Computed values

[r²SCAN] YPd2Ga3 in P6/mmm, (10-11) surface, ending in Pd over Ga: WF = 4.4 eV
[r²SCAN] tetragonal lanthanum palladium oxide LaPd2O4(001) in I4_1/a, no. 88, terminated by La over 2 O: WF = 3.0 eV